{"compound": "amorphous oxide with a metal composition of In:Ga:Zn = 2:2:1", "system": "O atom (bonded to 1 In, 1 Ga and 2 Zn; to 1 Ga and 2 Zn without the defect; 3.34 Å from the defect) at interstitial H (charge -1; as a hydroxyl; nearest metals Zn at 2.2 Å, In at 2.5 Å, In at 2.6 Å, Ga at 2.7 Å and Zn at 2.7 Å)", "method": "LAK on r2SCAN geometries", "remark": "such values missed their lab check; a learned potential made the glass; metals trap two of the electrons, and in HSE06 such forms are almost never as stable as charge +1; includes a lasting rearrangement of the glass", "oxygen-17 quadrupolar coupling C_Q [MHz]": 3.33}
{"compound": "zinc-blende GaAs", "space_group": "F-43m", "system": "interstitial W", "method": "DD-RSH-CAM", "remark": "a lower state may be missing; a charge may not be stable; this method missed its lab check", "highest thermodynamically stable charge state [e]": 3}